Ga2AgY5 in I4/mcm by r2SCAN -> per-atom electron population of the occupied Ga(4p) states 2.6, DOS-weighted average of E − EF over occupied Ga 4p states -1.79 eV
BeHCl in Cmc21 by r2SCAN+rVV10 -> per-atom electron population of the occupied H(1s) states 1.1, VBM-referenced center of mass of the occupied H 1s partial DOS -2.60 eV, per-atom electron population of the occupied Cl(3p) states 5.3, VBM-referenced center of mass of the occupied Cl 3p partial DOS -2.00 eV
CuSrGe in P-6m2 by r2SCAN -> per-atom electron population of the occupied Cu(3d) states 9.7, DOS-weighted average of E − EF over occupied Cu 3d states -2.95 eV, per-atom electron population of the occupied Ge(4s) states 1.7, DOS-weighted average of E − EF over occupied Ge 4s states -8.11 eV, per-atom electron population of the occupied Ge(4p) states 3.8, DOS-weighted average of E − EF over occupied Ge 4p states -1.80 eV
Ca2Zn2Al3 in C2/m by r2SCAN -> per-atom electron population of the occupied Zn(3d) states 9.9, DOS-weighted average of E − EF over occupied Zn 3d states -7.49 eV, per-atom electron population of the occupied Al(3p) states 3.0, DOS-weighted average of E − EF over occupied Al 3p states -2.62 eV
HgCaK2Sb2 in Ibam by r2SCAN+rVV10 -> per-atom electron population of the occupied K(3p) states 6.0, VBM-referenced center of mass of the occupied K 3p partial DOS -14.49 eV, per-atom electron population of the occupied Hg(5d) states 10, VBM-referenced center of mass of the occupied Hg 5d partial DOS -6.66 eV, per-atom electron population of the occupied Sb(5s) states 1.8, VBM-referenced center of mass of the occupied Sb 5s partial DOS -8.27 eV
LiTlSrF6 in P312 by r2SCAN -> per-atom electron population of the occupied Tl(6s) states 0.6, VBM-referenced center of mass of the occupied Tl 6s partial DOS -4.26 eV, per-atom electron population of the occupied Tl(6p) states 0.5, VBM-referenced center of mass of the occupied Tl 6p partial DOS -2.20 eV, per-atom electron population of the occupied F(2p) states 5.7, VBM-referenced center of mass of the occupied F 2p partial DOS -1.19 eV
Fr3PuO4(OH)2·3H2O in C2/c by r2SCAN+U -> per-atom electron population of the occupied H(1s) states 0.4, VBM-referenced center of mass of the occupied H 1s partial DOS -6.59 eV
AuAgCu4 in F-43m by r2SCAN -> per-atom electron population of the occupied Cu(3d) states 9.8, DOS-weighted average of E − EF over occupied Cu 3d states -2.81 eV, per-atom electron population of the occupied Ag(4d) states 9.9, DOS-weighted average of E − EF over occupied Ag 4d states -4.79 eV, per-atom electron population of the occupied Au(5d) states 9.8, DOS-weighted average of E − EF over occupied Au 5d states -4.57 eV
CuVP2S6 in P1 by r2SCAN+rVV10 -> per-atom electron population of the occupied Cu(3d) states 9.7, VBM-referenced center of mass of the occupied Cu 3d partial DOS -1.72 eV, per-atom electron population of the occupied V(3d) states 3.6, VBM-referenced center of mass of the occupied V 3d partial DOS -1.71 eV, per-atom electron population of the occupied P(3p) states 2.9, per-atom electron population of the occupied S(3p) states 4.6
PuCrIn2O8 in Cmmm by r2SCAN+U -> per-atom electron population of the occupied Pu(6d) states 1.5, VBM-referenced center of mass of the occupied Pu 6d partial DOS -4.25 eV, per-atom electron population of the occupied Pu(5f) states 4.7, VBM-referenced center of mass of the occupied Pu 5f partial DOS -2.30 eV, per-atom electron population of the occupied O(2p) states 4.7, VBM-referenced center of mass of the occupied O 2p partial DOS -3.06 eV
ordered Y2ZnIn0.5Al0.5 in R-3m by r2SCAN -> per-atom electron population of the occupied Y(4d) states 2.3, DOS-weighted average of E − EF over occupied Y 4d states -1.82 eV, per-atom electron population of the occupied Zn(3d) states 9.9, DOS-weighted average of E − EF over occupied Zn 3d states -7.24 eV, per-atom electron population of the occupied In(5s) states 1.2, DOS-weighted average of E − EF over occupied In 5s states -5.86 eV
BiTiHfP in P-3m1 by r2SCAN -> per-atom electron population of the occupied Hf(5d) states 3.2, DOS-weighted average of E − EF over occupied Hf 5d states -2.96 eV, per-atom electron population of the occupied Ti(3d) states 3.0, DOS-weighted average of E − EF over occupied Ti 3d states -2.05 eV, per-atom electron population of the occupied Bi(6s) states 1.7, DOS-weighted average of E − EF over occupied Bi 6s states -11.26 eV
Ga3RhSr in P63/mmc by r2SCAN -> per-atom electron population of the occupied Rh(4d) states 8.4, DOS-weighted average of E − EF over occupied Rh 4d states -2.73 eV, per-atom electron population of the occupied Ga(4s) states 1.3, DOS-weighted average of E − EF over occupied Ga 4s states -6.29 eV, per-atom electron population of the occupied Ga(4p) states 2.2, DOS-weighted average of E − EF over occupied Ga 4p states -2.71 eV
C21H15FO in C2 by r2SCAN+rVV10 -> per-atom electron population of the occupied C(2p) states 2.8, VBM-referenced center of mass of the occupied C 2p partial DOS -5.00 eV, per-atom electron population of the occupied H(1s) states 0.7, VBM-referenced center of mass of the occupied H 1s partial DOS -6.12 eV, per-atom electron population of the occupied O(2p) states 4.7, VBM-referenced center of mass of the occupied O 2p partial DOS -4.74 eV
Sn2Ga3RhScY2 in Amm2 by r2SCAN -> per-atom electron population of the occupied Ga(4s) states 1.1, DOS-weighted average of E − EF over occupied Ga 4s states -7.01 eV, per-atom electron population of the occupied Ga(4p) states 2.2, DOS-weighted average of E − EF over occupied Ga 4p states -3.64 eV, per-atom electron population of the occupied Sn(5s) states 1.3, DOS-weighted average of E − EF over occupied Sn 5s states -8.14 eV
Ta2Ru5CuB2 in P4/mbm by r2SCAN -> per-atom electron population of the occupied Ta(5d) states 3.7, DOS-weighted average of E − EF over occupied Ta 5d states -3.15 eV, per-atom electron population of the occupied Ru(4d) states 7.3, DOS-weighted average of E − EF over occupied Ru 4d states -3.05 eV, per-atom electron population of the occupied Cu(3d) states 9.6, DOS-weighted average of E − EF over occupied Cu 3d states -3.03 eV
C11H13NO2 in C2 by r2SCAN+rVV10 -> per-atom electron population of the occupied C(2p) states 2.8, VBM-referenced center of mass of the occupied C 2p partial DOS -4.84 eV, per-atom electron population of the occupied H(1s) states 0.7, VBM-referenced center of mass of the occupied H 1s partial DOS -5.45 eV, per-atom electron population of the occupied O(2p) states 4.8, VBM-referenced center of mass of the occupied O 2p partial DOS -3.33 eV
Sn2NpF8 in C2/m by r2SCAN+rVV10 -> per-atom electron population of the occupied Np(6d) states 1.1, VBM-referenced center of mass of the occupied Np 6d partial DOS -5.53 eV, per-atom electron population of the occupied Np(5f) states 3.7, VBM-referenced center of mass of the occupied Np 5f partial DOS -0.91 eV, per-atom electron population of the occupied Sn(5s) states 1.8, VBM-referenced center of mass of the occupied Sn 5s partial DOS -3.56 eV
Pb2SeO4F2 in C2/c by r2SCAN -> per-atom electron population of the occupied O(2p) states 4.9, VBM-referenced center of mass of the occupied O 2p partial DOS -2.84 eV, per-atom electron population of the occupied F(2p) states 5.6, VBM-referenced center of mass of the occupied F 2p partial DOS -3.24 eV
Au6MgSc5 in Immm by r2SCAN -> per-atom electron population of the occupied Sc(3d) states 1.9, DOS-weighted average of E − EF over occupied Sc 3d states -2.51 eV, per-atom electron population of the occupied Au(5d) states 9.6, DOS-weighted average of E − EF over occupied Au 5d states -5.21 eV
C16H18N2S2 in P21/c by r2SCAN+rVV10 -> per-atom electron population of the occupied S(3p) states 3.7, VBM-referenced center of mass of the occupied S 3p partial DOS -3.09 eV
InScAg2O4 in P-3m1 by r2SCAN -> per-atom electron population of the occupied Ag(4d) states 9.7, VBM-referenced center of mass of the occupied Ag 4d partial DOS -2.81 eV, per-atom electron population of the occupied Sc(3d) states 1.2, VBM-referenced center of mass of the occupied Sc 3d partial DOS -3.28 eV, per-atom electron population of the occupied In(5s) states 0.5, VBM-referenced center of mass of the occupied In 5s partial DOS -5.55 eV
InMnKBr4 in P21/m by r2SCAN+U+rVV10 -> per-atom electron population of the occupied In(5p) states 0.8, per-atom electron population of the occupied Br(4p) states 5.6, VBM-referenced center of mass of the occupied Br 4p partial DOS -2.05 eV
Ga4IrMg in C2/m by r2SCAN -> per-atom electron population of the occupied Ir(5d) states 8.1, DOS-weighted average of E − EF over occupied Ir 5d states -3.33 eV, per-atom electron population of the occupied Ga(4s) states 1.1, DOS-weighted average of E − EF over occupied Ga 4s states -6.85 eV, per-atom electron population of the occupied Ga(4p) states 2.2, DOS-weighted average of E − EF over occupied Ga 4p states -4.15 eV
Cr2N in Pbcn by r2SCAN -> per-atom electron population of the occupied Cr(3d) states 4.8, DOS-weighted average of E − EF over occupied Cr 3d states -2.59 eV, per-atom electron population of the occupied N(2p) states 4.2, DOS-weighted average of E − EF over occupied N 2p states -6.25 eV
Ta2NbIr3 in Imma by r2SCAN -> per-atom electron population of the occupied Ta(5d) states 3.9, DOS-weighted average of E − EF over occupied Ta 5d states -3.47 eV, per-atom electron population of the occupied Nb(4d) states 4.2, DOS-weighted average of E − EF over occupied Nb 4d states -2.81 eV, per-atom electron population of the occupied Ir(5d) states 7.9, DOS-weighted average of E − EF over occupied Ir 5d states -3.74 eV
CoV2Ti in Immm by r2SCAN -> per-atom electron population of the occupied Ti(3d) states 2.9, DOS-weighted average of E − EF over occupied Ti 3d states -2.06 eV, per-atom electron population of the occupied V(3d) states 4.0, DOS-weighted average of E − EF over occupied V 3d states -1.64 eV, per-atom electron population of the occupied Co(3d) states 7.8, DOS-weighted average of E − EF over occupied Co 3d states -2.61 eV
La4N2Te2Se in C2/m by r2SCAN+rVV10 -> per-atom electron population of the occupied Te(5s) states 1.7, VBM-referenced center of mass of the occupied Te 5s partial DOS -9.99 eV, per-atom electron population of the occupied Te(5p) states 4.6, VBM-referenced center of mass of the occupied Te 5p partial DOS -1.56 eV, per-atom electron population of the occupied Se(4p) states 4.5, VBM-referenced center of mass of the occupied Se 4p partial DOS -2.67 eV
CaRh3GaSi in P-6m2 by r2SCAN -> per-atom electron population of the occupied Si(3p) states 2.7, DOS-weighted average of E − EF over occupied Si 3p states -4.01 eV
Li2AgSiF8 in Cmmm by r2SCAN -> per-atom electron population of the occupied Ag(4d) states 9.3, VBM-referenced center of mass of the occupied Ag 4d partial DOS -2.19 eV, per-atom electron population of the occupied Si(3p) states 0.6, VBM-referenced center of mass of the occupied Si 3p partial DOS -5.93 eV, per-atom electron population of the occupied F(2p) states 5.7, VBM-referenced center of mass of the occupied F 2p partial DOS -3.44 eV
alpha-LaB3O6 by r2SCAN -> per-atom electron population of the occupied O(2p) states 4.9, VBM-referenced center of mass of the occupied O 2p partial DOS -3.05 eV
Al2MgBa2Sb4 in C2/m by r2SCAN+rVV10 -> per-atom electron population of the occupied Ba(5p) states 6.0, VBM-referenced center of mass of the occupied Ba 5p partial DOS -14.29 eV, per-atom electron population of the occupied Al(3p) states 2.0, per-atom electron population of the occupied Sb(5s) states 1.6, VBM-referenced center of mass of the occupied Sb 5s partial DOS -9.28 eV, per-atom electron population of the occupied Sb(5p) states 4.3